First-principles data

With GGA-PBE, we obtain for the neutral arsenic vacancy (V(As)) (site 3 of 5) in Al4BAs5 (Cm) (30-atom host supercell) (remark: doubtful) a total spin moment ms of the cell of 0.248 μ_B and a largest local magnetic moment (spin contribution) of 0.019 μ_B.

Calculations on yttrium incorporated on the calcium sublattice (Y(Ca)) in ordered Sr0.5Ca0.5F2 (P4/mmm) (sublattice concentration 1/4) with GGA-PBE yield a total spin moment ms of the cell of 0.926 μ_B and a largest local magnetic moment (spin contribution) of 0.182 μ_B.

Calculations on antimony incorporated on the selenium sublattice (Sb(Se)) in MoSSe (P-6m2) (+2% (0001) epitaxial strain, dopant fraction 1/8) with LDA (remark: doubtful: the moment doesn't fit the electron count, so bands are partly filled on this k-mesh) yield a total spin moment ms of the cell of 0.686 μ_B and a largest local magnetic moment (spin contribution) of 0.073 μ_B.

With PBEsol+D3(BJ), we obtain for tellurium incorporated on the bromine sublattice (Te(Br)) (5-fold site) in tetragonal CsAuBr3 perovskite (I4/mmm) (sublattice concentration 1/18) a total spin moment ms of the cell of 1.001 μ_B and a largest local magnetic moment (spin contribution) of 0.386 μ_B.

Calculations on the neutral carbon vacancy (V(C)) in 3C-SiC (F-43m) (54-atom host supercell) with PBE+D3(BJ) (remark: doubtful: the moment doesn't fit the electron count, so bands are partly filled on this k-mesh) yield a total spin moment ms of the cell of 0.662 μ_B and a largest local magnetic moment (spin contribution) of 0.133 μ_B.

With GGA-PBE, we obtain for titanium incorporated on the niobium sublattice (Ti(Nb)) in rhombohedral NaNbO3 (R3c) (sublattice concentration 1/8) (remark: doubtful) a total spin moment ms of the cell of 0.000 μ_B and a largest local magnetic moment (spin contribution) of 0.000 μ_B.

With HSE06@PBE, we obtain for phosphorus incorporated on the selenium sublattice (P(Se)) in SiSe2 (C2/c) (sublattice concentration 1/24) a total spin moment ms of the cell of 1 μ_B and a largest local magnetic moment (spin contribution) of 0.242 μ_B.

With PBE+D4, we obtain for P substituting for Se in wurtzite CdSe (P63mc) (1 in 18) (remark: doubtful) a total spin moment ms of the cell of 0.001 μ_B and a largest local magnetic moment (spin contribution) of 0.000 μ_B.

Calculations on the neutral arsenic vacancy (V(As)) (site 1 of 3) in In3Ga3PAs5 (Pmm2) (24-atom host supercell) with WC (remark: doubtful: the moment doesn't fit the electron count, so bands are partly filled on this k-mesh) yield a total spin moment ms of the cell of 0.636 μ_B and a largest local magnetic moment (spin contribution) of 0.058 μ_B.

Calculations on vanadium incorporated on the tungsten sublattice (site 2 of 4) in ordered WS1.5Se0.5 (P3m1) (x_V = 8.33%) with LDA (remark: doubtful) yield a total spin moment ms of the cell of 0.020 μ_B and a largest local magnetic moment (spin contribution) of 0.006 μ_B.

Calculations on neutral tin on the sulfur site (Sn(S)) (next to 3 Sn) in HfSnS2Se2 (P3m1) (24-atom host supercell) with PBE+D3(BJ) (remark: doubtful) yield a total spin moment ms of the cell of 0.418 μ_B and a largest local magnetic moment (spin contribution) of 0.048 μ_B.

Calculations on lead incorporated on the indium sublattice (Pb(In)) in InSb (P3m1) (sublattice concentration 1/18) with HSE yield a total spin moment ms of the cell of 1 μ_B and a largest local magnetic moment (spin contribution) of 0.034 μ_B.

Calculations on magnesium incorporated on the chromium sublattice (Mg(Cr)) in NaCrSe2 (R-3m) (x_Mg = 25%) with LDA (remark: doubtful: the moment doesn't fit the electron count, so bands are partly filled on this k-mesh) yield a total spin moment ms of the cell of 8.194 μ_B and a largest local magnetic moment (spin contribution) of 2.707 μ_B.

Calculations on lead incorporated on the aluminum sublattice (Pb(Al)) in 2H-AlP (sublattice concentration 1/18) with vdW-DF (remark: doubtful) yield a total spin moment ms of the cell of 0.499 μ_B and a largest local magnetic moment (spin contribution) of 0.063 μ_B.

With GGA-PBEsol, we obtain for neutral hydrogen at an interstitial site (H(i)) in Mg4HfTiO8 (C2/m) (28-atom host supercell) (remark: doubtful) a total spin moment ms of the cell of 1 μ_B and a largest local magnetic moment (spin contribution) of 0.295 μ_B.

With LDA, we obtain for the neutral aluminum vacancy (V(Al)) in Al2S3 (R-3c) (30-atom host supercell) (remark: doubtful) a total spin moment ms of the cell of 0.000 μ_B and a largest local magnetic moment (spin contribution) of 0.000 μ_B.

With LDA, we obtain for tantalum incorporated on the hafnium sublattice (Ta(Hf)) in ordered Hf0.5Ti0.5O2 (Pmc21) (sublattice concentration 1/4) (remark: doubtful: the moment doesn't fit the electron count, so bands are partly filled on this k-mesh) a total spin moment ms of the cell of 0.764 μ_B and a largest local magnetic moment (spin contribution) of 0.170 μ_B.

Calculations on a neutral N vacancy (site 3 of 8) in Sn2Si3GeN8 (Pm) (28-atom cell) with GGA-PBEsol (remark: doubtful) yield a total spin moment ms of the cell of 0.500 μ_B and a largest local magnetic moment (spin contribution) of 0.047 μ_B.

With vdW-DF-cx, we obtain for iron incorporated on the gallium sublattice (Fe(Ga)) in ordered In0.5Ga0.5Se (P-3m1) (25% Fe-doped, under -1.2% (0001) epitaxial strain) (remark: doubtful: the moment doesn't fit the electron count, so bands are partly filled on this k-mesh) a total spin moment ms of the cell of 1.963 μ_B and a largest local magnetic moment (spin contribution) of 1.728 μ_B.

With PBE+D3(BJ), we obtain for the neutral sodium vacancy (V(Na)) (site 4 of 4) in Na4SnO3 (P1) (32-atom host supercell) (remark: doubtful: the moment doesn't fit the electron count, so bands are partly filled on this k-mesh) a total spin moment ms of the cell of 0.767 μ_B and a largest local magnetic moment (spin contribution) of 0.044 μ_B.

Calculations on carbon incorporated on the nitrogen sublattice (C(N)) (next to 4 Ga) in InGa2N3 (P63mc) (x_C = 5.56%) with WC (remark: doubtful) yield a total spin moment ms of the cell of 0.001 μ_B and a largest local magnetic moment (spin contribution) of 0.000 μ_B.

With GGA-PBE, we obtain for antimony incorporated on the tellurium sublattice (Sb(Te)) (next to 3 Mo) in WMoSe3Te (P3m1) (sublattice concentration 1/6) (remark: doubtful) a total spin moment ms of the cell of 0.239 μ_B and a largest local magnetic moment (spin contribution) of 0.051 μ_B.

With r²SCAN, we obtain for carbon incorporated on the nitrogen sublattice (C(N)) (next to 3 Si) in ordered Ge1.5Si1.5N4 (P-6) (x_C = 12.5%) (remark: doubtful) a total spin moment ms of the cell of 0.111 μ_B and a largest local magnetic moment (spin contribution) of 0.051 μ_B.

With GGA-PBEsol, we obtain for neutral lead on the tellurium site (Pb(Te)) in ordered PbSe0.6Te0.4 (C2/m) (30-atom host supercell) (remark: doubtful: the moment doesn't fit the electron count, so bands are partly filled on this k-mesh) a total spin moment ms of the cell of 0.624 μ_B and a largest local magnetic moment (spin contribution) of 0.088 μ_B.

Calculations on the neutral gallium vacancy (V(Ga)) (site 3 of 3) in InGa3Al2N6 (Cm) (36-atom host supercell) with PBEsol+D3 yield a total spin moment ms of the cell of 3 μ_B and a largest local magnetic moment (spin contribution) of 0.561 μ_B.

Calculations on C substituting for N (next to 3 Ge) in Hf3Ge3N8 (R3) (1 in 16) with GGA-PBEsol yield a total spin moment ms of the cell of 1 μ_B and a largest local magnetic moment (spin contribution) of 0.256 μ_B.

With GGA-PBEsol, we obtain for a neutral La vacancy (site 1 of 5) in La5YO9 (Cm) (45-atom cell) a total spin moment ms of the cell of 2.999 μ_B and a largest local magnetic moment (spin contribution) of 0.234 μ_B.

Calculations on arsenic incorporated on the sulfur sublattice (As(S)) in tetragonal SiS2 (I-42d) (x_As = 6.25%) with PBE+D3(BJ) yield a total spin moment ms of the cell of 1 μ_B and a largest local magnetic moment (spin contribution) of 0.306 μ_B.

Calculations on a neutral N vacancy (site 1 of 4) in α-Si3N4 (P31c) (28-atom cell) with BLYP yield a total spin moment ms of the cell of 1 μ_B and a largest local magnetic moment (spin contribution) of 0.363 μ_B.

Calculations on the neutral boron vacancy (V(B)) in KBe2BO3F2 (R32) (36-atom host supercell) with r²SCAN+rVV10 yield a total spin moment ms of the cell of 3 μ_B and a largest local magnetic moment (spin contribution) of 0.798 μ_B.

With r²SCAN, we obtain for Ga substituting for Ge (site 2 of 2) in Ge5SiN8 (I-4) (1 in 10) a total spin moment ms of the cell of 0.999 μ_B and a largest local magnetic moment (spin contribution) of 0.106 μ_B.

With r²SCAN+D4, we obtain for the neutral lithium vacancy (V(Li)) in LiNO3 (R-3c) (30-atom host supercell) a total spin moment ms of the cell of 1 μ_B and a largest local magnetic moment (spin contribution) of 0.043 μ_B.